With HSE06+D3(BJ), we obtain for ordered Hf0.5Ti0.5SeTe [P3m1, trigonal] a bulk modulus B0 of 39 GPa.
Calculations on CuPtZn2 [Cmmm, orthorhombic] with DFT-PBEsol (remark: without LO-TO splitting) yield a highest phonon wavenumber at q = 0 (without LO–TO splitting) of 239 1/cm.
With PBEsol+DMFT, we obtain for NbGa [Cmcm] a largest paramagnetic-state d-shell local moment at long times of 0.000 Bohr magnetons, a maximum instantaneous local moment of a d shell of 1.734 Bohr magnetons and a quasiparticle mass enhancement 1/Z of 1.111.
Measurements on unstrained Ga0.25Al0.75As (alloy, F-43m) find a smallest direct gap of 2.42 eV (300 K, Schottky barrier photoresponse). With DFT-r2SCAN, we obtain for GaAl3As4 [P-43m] (+3% biaxial strain in the (001) plane) a computed lowest direct bandgap of 1.361 eV.